According to HSE06 hybrid DFT, N on O's site next to Ta on Sn's site in rutile SnO2 (P42/mnm) (in its lowest form at each charge) (remark: the pair may not be bound; the supercell may bias an open shell's anisotropy; its two charges lie on unlike sites or axes; not checked against measurements) has a (+1/0) charge transition level above the VBM at -1.5% hydrostatic volume change of 1.522 eV, a (+1/0) charge transition level above the VBM at +1.5% hydrostatic volume change of 1.568 eV, a thermodynamic transition level ε(+1/0) relative to the valence band maximum under -2% biaxial strain in the (001) plane of 1.476 eV, a thermodynamic transition level ε(+1/0) relative to the valence band maximum under +2% biaxial strain in the (001) plane of 1.623 eV, a (+1/0) charge transition level above the VBM at -1% strain under uniaxial stress along [100] of 1.540 eV and a (+1/0) charge transition level above the VBM at +1% strain under uniaxial stress along [100] of 1.555 eV.
At the rev-vdW-DF2 level, dissociation of one (CH3)3CN ligand from adsorbed Mo((CH3)3CN)2(N(CH3)2)2, giving Mo((CH3)3CN)(N(CH3)2)2* and (CH3)3CN*, on Mo(321) at a NH precoverage of 9.0 nm⁻² (surface cell area 1.67 nm²) (remark: this method missed its lab check on clean surfaces' barriers; the barrier may be far too high, as the path may not begin at the reactant's lowest pose; the layer rearranges into a higher form than its reference, and a lower one may exist; the search may have missed a lower arrangement of the layer; DFT didn't follow the whole path) shows an E_TS − E(gas-phase reactant) of 0.39 eV.
According to ωB97M-V//r2SCAN+rVV10, the reaction Ti* + 4 F* + 3 H(Me2amd)(g) → Ti vacancy + TiF(Me2amd)3(g) + 3 HF(g) (Me2amd = N,N'-dimethylacetamidinate) at a top Ti atom (originally bonded to 4 O and 2 F) on fluorinated anatase TiO2(101) (10.3 F nm⁻²) (1.16 nm² surface cell) (remark: r2SCAN+rVV10 missed its lab check on which materials etch) has an overall ΔE per removed atom of 5.32 eV.
According to DD-r2SCAN, the zinc-zinc pair (Zn_{Ga}–Zn_{Ga}) in wurtzite GaN (most favourable atomic arrangement for each defect charge) (remark: the pair may not be bound; not checked against measurements) has a charge-state -2 relaxation volume, Fermi level pinned to the valence band edge of 4.5 Å3, a relaxation volume for q = -2, E_F at the CBM of -7.5 Å3, a ∂E^f/∂ε_biax, (001) plane, tensile ε > 0, q = -2, E_F = VBM of -38 meV/%, a strain derivative of the defect formation energy for uniaxial stress along [100] (tensile strain positive), charge state -2, E_F at the VBM, minimum over defect orientations of -13 meV/% and a maximum strain derivative of the defect formation energy over orientations, uniaxial tension along [100], charge state -2, Fermi level at the VBM of -11 meV/%.
According to G0W0 from r2SCAN + r2SCAN relaxation energies, a platinum dopant on a cerium site in fluorite CeO2 (remark: spin-orbit coupling matters here, and is left out; less sure for a partly filled d or f shell; r2SCAN misplaces the host's 4f levels; the host's gap may be too narrow; not converged with the cell's size; not checked against measurements) has a (+3/+2) defect level above the top of the valence band of 0.69 eV.
According to optB88-vdW//rev-vdW-DF2, Ir(CH2CHCH2)(CO)3* on CH2CHCH2-precovered Ir(111), 3.1 CH2CHCH2 nm⁻² (surface cell area 1.61 nm²) (remark: the same calculation in rev-vdW-DF2 missed its lab check on clean surfaces; a bond is so stretched that an adsorbate may be little more than its pieces; a ligand is bound by another atom than usual) has an adsorption energy, with more negative values meaning stronger binding of -2.83 eV.
At the r2SCAN+rVV10 level, the band of the Hf-Cl stretch of Cl bonded to Hf and W (mixed with the W-O stretch of O bonded to Hf and two W; one mode per cell) at the reacting site after the step HfCl4 → HfCl3* + Cl* on W(110) bearing 0.5 ML O at threefold hollow sites in a (2×1) arrangement (cell area 1.1 nm²) (remark: not checked against measurements; the product may have lower forms) shows an I_IR per cell (E ⊥ surface) of 2.1 km/mol.
At the HSE06-D3(BJ)//r2SCAN+rVV10 level, the reaction Al* + 3 F* + CF3COOH(g) → AlF2(CF3COO)(g) + HF(g) at the added Al atom (originally bonded to 5 F) on α-AlF3(01-12) with one extra AlF3 formula unit (1.92 nm² surface cell) (remark: r2SCAN+rVV10 missed its lab check on which materials etch) shows an overall ΔE per removed atom of 2.96 eV.
At the HSE06 on r2SCAN geometries level, the 24 In atoms in amorphous indium gallium zinc oxide with an atomic ratio of In:Ga:Zn = 2:1:3 (quenched sample no. 5, free of defects) (remark: such values missed their lab check, which had only other elements; a learned potential made the glass) shows a site-averaged absolute value of C_Q for ¹¹⁵In (all In sites) of 197 MHz, a mean absolute ¹¹⁵In quadrupolar coupling constant C_Q over the 10 sites coordinated by 5 O atoms of 221 MHz and a mean absolute ¹¹⁵In quadrupolar coupling constant C_Q over the 12 sites coordinated by 6 O atoms of 168 MHz.
At the r2SCAN+rVV10 level, Sr/Ta co-doped tetragonal Hf0.5Zr0.5O2 (P42/nmc) with 3.12% Sr and 6.25% Ta on the cation sites (zero stress, one Zr15Hf14Ta2SrO64 special quasirandom structure (SQS)) (remark: the tetragonal cell is distorted, and is tetragonal only on average) shows an average QTAIM atomic charge of Ta of 3.02 e, an average QTAIM atomic charge of Hf of 2.74 e, an average QTAIM atomic charge of Zr of 2.70 e, an average QTAIM atomic charge of Sr of 1.59 e and an average QTAIM atomic charge of O of -1.35 e.
According to PBEsol on HSE06 geometries, the germanium-calcium pair (Ge_{Al}–Ca_{Al}) in alpha-Al2O3 (R-3c) (charge -1, spin 1/2, about C3 symmetry, nucleus: Al with 6 O at 1.84 to 1.99 Å, 3.51 Å from the atom with the most spin, mean of 3 alike) (remark: this charge is never the stable one; the isotropic part lacks core polarization) has an a_iso(²⁷Al) of 10.4 MHz and an axial part b of the aluminum-27 hyperfine interaction (A∥ = A_iso + 2b) of 0.70 MHz.
According to HSE06 hybrid DFT, a silver dopant on an aluminum site in ordered Ga0.5Al0.5Sb (P-4m2) (alloy with ordered site occupancies) has a nearest-neighbour Ag–Sb distance, charge state -1 of 2.67 Å, a displacement of Ag from the lattice site in charge state -1 of 0.01 Å, a nearest-neighbour Ag–Sb distance, charge state -2 of 2.67 Å and a displacement of Ag from the lattice site in charge state -2 of 0.01 Å.